Compound	Space group	Theory	Remark	Result
rhombohedral B2BaFe2O7	R32	r2SCAN+U and HSE06	signs depend on the cell's orientation	piezoelectric polarisation per unit strain, e11 0.29 C/m2; piezoelectric polarisation per unit strain, e14 -0.11 C/m2
trigonal lead(II) perrhenate (PbRe2O8)	P31m	DFT-r2SCAN	signs depend on the cell's orientation	piezoelectric polarisation per unit strain, e11 0.29 C/m2; piezoelectric polarisation per unit strain, e15 -0.24 C/m2; piezoelectric polarisation per unit strain, e31 -0.43 C/m2; piezoelectric polarisation per unit strain, e33 -0.99 C/m2
BaB2S4	Cc	DFT-r2SCAN	signs depend on the cell's orientation	piezoelectric polarisation per unit strain, e31 0.07 C/m2; piezoelectric polarisation per unit strain, e32 -0.08 C/m2; piezoelectric polarisation per unit strain, e33 0.28 C/m2; piezoelectric polarisation per unit strain, e35 0.16 C/m2
Sr3LaNb3O12	R3	DFT-r2SCAN	signs depend on the cell's orientation	piezoelectric polarisation per unit strain, e11 -0.59 C/m2; piezoelectric polarisation per unit strain, e14 0.11 C/m2; piezoelectric polarisation per unit strain, e15 0.78 C/m2; piezoelectric polarisation per unit strain, e22 0.27 C/m2; piezoelectric polarisation per unit strain, e31 0.17 C/m2; piezoelectric polarisation per unit strain, e33 0.37 C/m2
orthorhombic Lu7O12Y	I2_12_12_1	DFT-r2SCAN	signs depend on the cell's orientation	piezoelectric polarisation per unit strain, e14 0.03 C/m2; piezoelectric polarisation per unit strain, e25 0.01 C/m2; piezoelectric polarisation per unit strain, e36 0.01 C/m2
AlSiP	P3m1	DFT-r2SCAN	signs depend on the cell's orientation	piezoelectric polarisation per unit strain, e15 0.00 C/m2; piezoelectric polarisation per unit strain, e22 -0.01 C/m2; piezoelectric polarisation per unit strain, e31 -0.02 C/m2; piezoelectric polarisation per unit strain, e33 0.04 C/m2
melilite-type Ba2Ge2MgO7	-	DFT-r2SCAN	signs depend on the cell's orientation	piezoelectric polarisation per unit strain, e14 0.14 C/m2; piezoelectric polarisation per unit strain, e36 -0.09 C/m2
hexagonal BaGe3O9Zr	P-6c2	DFT-r2SCAN	signs depend on the cell's orientation	piezoelectric polarisation per unit strain, e22 0.05 C/m2